Computed values

At the rev-vdW-DF2 level, N2O adsorbed on Ir(111) precovered with 1.9 (EtCp) per nm² (1.61 nm² cell) (remark: this method missed its lab check on clean surfaces) shows an adsorption energy E_ads (negative = bound) of -0.85 eV.
At the r2SCAN level, a Ta atom occupying an Al lattice site in PtAl2 intermetallic in Fm-3m, cubic (element-rich limits at μi = μi(pure element) or where a vacancy formation energy reaches zero, other compounds neglected) (remark: not checked against measurements) shows a solution energy of Ta under Pt-rich conditions, relative to bulk Ta of 0.00 eV and a solution energy of Ta under Al-rich conditions, relative to bulk Ta of 1.45 eV.
At the ωB97M-V//ωB97X-D3(BJ) level, the gas-phase protolysis TaH3Cp2 + CH3CH2OH → TaH2(CH3CH2O)Cp2 + H2 (remark: this method missed its lab check on activation energies) shows an activation enthalpy ΔH‡ at 298 K for the singlet pathway from isolated reactants of 123.5 kJ mol⁻¹.
At the r2SCAN level, He_i diffusion in CoAl intermetallic in Pm-3m, cubic (highest saddle point along the three-dimensional migration path, He adjacent to 1 Al and 1 Co) (remark: run without spin, though r2SCAN would give the crystal moments) shows a ħω of He (softer of two modes perpendicular to the path, fixed host) of 54 meV and a higher vibrational energy ħω of He perpendicular to the migration path (host atoms fixed) of 111 meV.
According to HSE06 ΔSCF on r2SCAN+rVV10 geometries, a C atom (bonded to H and 2 O) of intact adsorbed HCOOH on pristine InP(110) (0.68 nm⁻² coverage) (remark: its lab check passed, but had no case like this; less sure, as electrons probably drifted into a level that the hole pulls down) has a C 1s BE (vs. E_vac of the adsorbate-free surface, one-point calibration to experiment) of 293.98 eV.
According to DD-r2SCAN, a Ta atom occupying a Hf lattice site next to an In atom occupying a Hf lattice site in monoclinic HfO2 in P2_1/c, monoclinic (energetically preferred configuration in each charge state) (remark: not checked against measurements) has a P_min (q = 0), lowest principal value of the elastic dipole tensor Pij (P > 0 for expansion) of -3.0 eV, a middle principal value of the elastic dipole tensor Pij at q = 0 (positive = expands the crystal) of -2.2 eV and a largest eigenvalue of the defect force-dipole tensor at charge 0 (positive when the defect expands the lattice) of 0.3 eV.
At the rev-vdW-DF2//r2SCAN+rVV10 level, the etch step I(g) → I (on its neighbour Si and a further Si), with the surface's Si-Si parted (the first reaction of I• near the Si-Si back bond of (*Si)2(*SiH)SiI) on Si(100)-(2×1) surface with every surface dimer terminated by one H per atom (cell area 1.18 nm²) (remark: not checked against measurements; the gas has taken charge in one state, which semilocal DFT tends to put too low; without the halogen atom's spin-orbit coupling) shows a ΔE_ads before reaction (negative if bound) of -0.75 eV.
At the G0W0@ωB97X-D3(BJ)//ωB97X-D3(BJ) level, gaseous CoEt(CO)4 (name: tetracarbonyl(ethyl)cobalt) (remark: not checked against measurements) shows a negative of the energy of occupied level 13 relative to vacuum, counted from the highest, degenerate levels grouped of 17.0 eV, a negative of the energy of occupied level 14 relative to vacuum, counted from the highest, degenerate levels grouped of 19.0 eV, a negative of the energy of occupied level 15 relative to vacuum, counted from the highest, degenerate levels grouped of 19.6 eV, a negative of the energy of occupied level 16 relative to vacuum, counted from the highest, degenerate levels grouped of 20.2 eV, a negative of the energy of occupied level 17 relative to vacuum, counted from the highest, degenerate levels grouped of 23.9 eV and a negative of the energy of occupied level 18 relative to vacuum, counted from the highest, degenerate levels grouped of 35.1 eV.
According to TASK, an N vacancy near the interface of a SiO2 layer on the polar faces of Al0.25Ga0.75N (3.9 Å into the Al0.25Ga0.75N from interface 1, the metal face, (0001), of Al0.25Ga0.75N against SiO2, at a site bonded to 2 Al + 2 Ga) (remark: one site in one model; includes a wider rearrangement of the stack; not converged with the cell's size; an unsure charge correction; the same calculation in HSE06 missed its lab check) has an E(+3/+1) − EV, with EV of Al0.25Ga0.75N of 0.07 eV.
According to HISS, a vanadium atom occupying a Ga lattice site in β-Ga2O3 (Ga site in a shell of 4 O, mean radius 1.84 Å, charge states +2 and +1 with net moments of 0 μB and 1 μB respectively, the +1 state being metastable) (remark: such values missed their lab check) has an Eem for electron capture at q = +2 (vertical, if radiative) of 1.80 eV and a vertical electron photoionization energy of the defect in charge state +1 of 4.69 eV.
According to rev-vdW-DF2, the SiCl4* → SiCl3* + Cl* elementary reaction on Si-terminated CoSi2 ((111) facet) with 3.4 ethylcyclopentadienyl groups per nm² preadsorbed (A = 1.49 nm²) (remark: this method missed its lab check on clean surfaces' barriers; the layer has a lower arrangement that the search missed; the barrier may be too low, as DFT didn't follow the whole path) has an energy barrier for the surface reaction from the adsorbed initial state of 1.63 eV and an ETS − E(gas-phase reactant) of 1.26 eV.
According to r2SCAN+rVV10, the etch step F2(g) → F (on a further H) + F (on the site's neighbour Si), with the surface's C-Si and C-H parted, which frees HF (the first reaction of F2 near the C-Si back bond of (*Si)3CH) on H-terminated 4H-SiC(000-1) (one H per surface C atom) (in-plane cell area of 0.98 nm²) (remark: on the hexagonally stacked one of this polytype's two terraces) has an E_HOMO (slab, before reaction, vs. vacuum) of -4.08 eV and a slab LUMO energy vs. vacuum before the reaction step of -1.15 eV.
According to LAK ΔSCF on r2SCAN geometries, an In atom (neighbours O at 2.09, 2.10, 2.11, 2.17 and 2.48 Å; H at 1.87 Å; nearest metal Zn at 3.21 Å; 1.87 Å from the defect) at an O vacancy holding two H (charge 0; as two H on metals; the missing O was bonded to 3 In and 1 Zn; nearest metals In at 2.0 Å, In at 2.1 Å, In at 2.4 Å, Zn at 2.7 Å and In at 3.3 Å) in amorphous indium zinc oxide with an atomic In:Zn ratio of 2:1 (remark: not checked against measurements; a learned potential made the glass) has an In 3d core-level binding energy shift relative to the In average in the defect-free film of -0.59 eV.
According to RPBE on rescaled rev-vdW-DF2 geometries, S diffusion into the Al-terminated Al3Ti(110) surface (1.4 S atoms/nm², from the most stable surface site to the most stable site 2.15–5 Å below the surface) (remark: not checked against measurements; the saddle leads to a state with a displaced host atom) has an overall energy barrier without zero-point correction of 4.81 eV.
According to r2SCAN, wurtzite-type AlN with beryllium substituted on 4.17% and tin on 4.17% of the cation sites (unstressed, one Al44Be2Sn2N48 SQS, uniform polarity inversion across the flat-layer hexagonal state) (remark: not checked against measurements) has a ferroelectric switching energy barrier of 255.1 meV per formula unit, a relative energy of the reversed state (initial state = 0, dopants not redistributed) of 1.5 meV per formula unit and a c-axis spontaneous polarization, half the polarization change on switching of 134.5 μC/cm2.
At the rev-vdW-DF2 level, the SiH2I2* → SiH2I* + I* elementary reaction on Si-terminated PtSi ((011) facet, axes b < a < c) with an Pt precoverage of 17.7 per nm² (A = 1.58 nm²) (remark: the saddle is mainly another motion than the bond's breaking; further bonds break past the saddle) shows a transition-state Si–I bond length for the bond being broken of 2.52 Å, an absolute value of the transition-state imaginary frequency, frozen slab of 47 cm⁻¹, a total net Bader charge of the adsorbed species in the TS geometry of 0.39 e and a ΔE_ZPE‡ for the forward reaction of 0.00 eV.